DFT results

crystal	system	theory	result
aqueous [TeOF5]⁻	octahedral, singlet	ωB97M-V/SMD//B3LYP-D4 with no outer waters	intrinsic atomic orbital charge on Te 3.00 e; mean intrinsic atomic orbital charge per F ligand -0.59 e; intrinsic atomic orbital charge on the oxo ligand -1.03 e
[TeOF2(OH)3]⁻(aq)	octahedral, singlet	ωB97M-V/SMD//B3LYP-D4 with no outer waters	intrinsic atomic orbital charge on Te 2.86 e; mean intrinsic atomic orbital charge per F ligand -0.65 e; mean intrinsic atomic orbital charge per hydroxide ligand -0.48 e; intrinsic atomic orbital charge on the oxo ligand -1.11 e; intrinsic atomic orbital charge on the most positive H 0.416 e